With r²SCAN, we obtain for the (10-11) surface of LaNi6Si4 in P-6m2 (no spin) a surface energy of 1.60 J m⁻². With r²SCAN, we obtain for the ZrNiAs(101) surface in Pnma (NSP calculation) a surface energy of 1.58 J m⁻². Calculations on the YB2C2(102) surface in P4/mbm with PBEsol yield a surface energy of 1.97 J m⁻². With r²SCAN+rVV10, we obtain for the TaTe3(010) surface in Cmcm a surface energy of 0.24 J m⁻². Calculations on the (321) surface of A15 Nb3Al in Pm-3n with r²SCAN+rVV10 yield a surface energy of 2.52 J m⁻². Calculations on the Ni2V4O9(11-2) surface in Cc with r²SCAN+rVV10 yield a surface energy of 1.56 J m⁻². With r²SCAN+rVV10, we obtain for the AuCd7Sb16(121) surface in I222 a surface energy of 0.47 J m⁻². Calculations on the ZrRh3B(210) surface in Pm-3m with r²SCAN yield a surface energy of 2.36 J m⁻². Calculations on the (-121) surface of Hg7In32IrSe24 in P1 with r²SCAN+rVV10 yield a surface energy of 0.42 J m⁻². With r²SCAN, we obtain for the (101) surface of Ag8Zn4MnSc3F28 in Pm a surface energy of 0.45 J m⁻². With r²SCAN+rVV10, we obtain for the chalcopyrite CdSnAs2(211) surface in I-42d a surface energy of 0.72 J m⁻². With r²SCAN+rVV10, we obtain for the Cd3Te2Se(010) surface in Cc a surface energy of 0.40 J m⁻². With r²SCAN, we obtain for the Hf15TaC8N8(001) surface in P1 a surface energy of 2.46 J m⁻². Calculations on the MgCu6Al6(110) surface in Immm with r²SCAN yield a surface energy of 1.34 J m⁻². With r²SCAN, we obtain for the Mg3Pd7As4(001) surface in C2/m a surface energy of 0.68 J m⁻². With r²SCAN+rVV10, we obtain for the K2HgSnSe4(110) surface in I-42m a surface energy of 0.35 J m⁻².